Formula & Symmetry & System & Functional & Remark & Calculated band gap [eV] & expt. \\
\hline
Ge5Si11 & No. 6 & (001) biaxial strain, ε = +1% & GGA-PBE & - & 0.52 & - \\
In2PAs & No. 156 & - & GW (G0W0 from PBE) & - & 0.61 & - \\
Ba2SnTiO6 & No. 225 & (001) in-plane biaxial strain of +2%, no out-of-plane cell relaxation & GGA-PBE & - & 2.32 & - \\
SnSSe & - & isolated sheet, uniaxially strained in-plane by +2.25%, normal to a shortest lattice vector & WC & - & 0.66 & - \\
HfZrS4 & No. 156 & - & GW (G0W0 from PBE) & - & 1.86 & - \\
AgBiS2 & R-3m & - & WC & - & 0.33 & AgBiS2 (phase not stated): band gap 0.9 eV (reflectivity) \\
chalcopyrite CuGaSe2 & I-42d & +0.8% biaxial strain in the (001) plane & GGA-PBEsol & doubtful: the gap is so narrow that the bands may be crossed or inverted & 0.06 & unstrained CuGaSe2 (chalcopyrite, I-42d): band gap 1.7 eV (direct) \\
Cs6OI4 & No. 167 & - & HSE06@PBE & - & 3.56 & - \\
CsRbCd2F6 & No. 225 & - & RPBE & - & 3.36 & - \\
MgSn2O3 & - & isolated sheet, +4% uniaxial strain along the shortest lattice vector, other dimensions fixed & GGA-PBE & - & 2.42 & - \\
Tl6GaSb & P-6m2 & - & rev-vdW-DF2 & - & 0.00 & - \\
NdLaBr4 & - & isolated sheet, +6% in-plane biaxial strain & GGA-PBEsol & - & 0.00 & - \\
ZrPtS2Se2 & No. 6 & - & GW (G0W0 from PBE) & - & 0.91 & - \\
Ti4PdPt3Sn4 & P-43m & +6.75% shear strain between [110] and [001] & HSE & - & 0.88 & - \\
CaGaAlTe4 & No. 23 & - & HSE06@PBE & doubtful & 1.13 & - \\
8H-SiC & - & (0001) biaxial strain, ε = +3% & GGA-PBE & - & 1.61 & unstrained SiC (8H, P63mc): band gap 2.86 eV (indirect, exciton gap) \\
Ge6SSe2Te3 & No. 12 & - & GGA-PBE & - & 0.28 & - \\
MgCdZn2Se4 & Amm2 & - & HSE06@PBE & - & 2.20 & - \\
MnPO3 & No. 12 & - & r2SCAN0 & - & 5.69 & - \\
InGaSe2 & - & isolated sheet, +2.4% in-plane biaxial strain & GGA-PBE & - & 1.00 & - \\
orthorhombic tridymite (SiO2) & No. 20 & - & GGA-PBEsol & - & 5.54 & SiO2 (amorphous, fused silica): band gap 9.0 eV (298 K) \\
Ge3Sb2S3Te3 & No. 8 & (100) biaxial strain, ε = +0.75% & r2SCAN+rVV10 & - & 0.44 & - \\
BaPbSn2F8 & - & sheet, +3% biaxial strain in its plane & HSE & - & 5.42 & - \\
In2PbGeI2 & - & isolated sheet & HSEsol & - & 0.00 & - \\
WZrS3Se & - & isolated sheet, constrained to the WMoS3Se lattice & HSE & - & 0.00 & - \\
SrCa2F6 & No. 139 & - & r²SCAN & - & 7.76 & - \\
ScNbB4 & No. 191 & - & r²SCAN & - & 0.00 & - \\
CuPt-ordered GaAlAs2 & No. 160 & - & PBE0@PBE & doubtful: differences from other cells or methods may come from unequal k-meshes, smearings or other settings & 2.01 & - \\
Pt2HgSe3 & P-3m1 & - & r²SCAN & - & 0.00 & - \\
Bi2Te3 & No. 166 & (0001) in-plane biaxial strain of +1.5%, no out-of-plane cell relaxation & MS2 & - & 0.24 & unstrained Bi2Te3 (R-3m): band gap 0.15 eV (300 K) \\
TiSiO4 & No. 65 & - & GGA-PBE & - & 1.12 & - \\
B3 MgO & - & - & revPBE & - & 3.46 & MgO (rock-salt, Fm-3m): band gap 7.8 eV (approximate) \\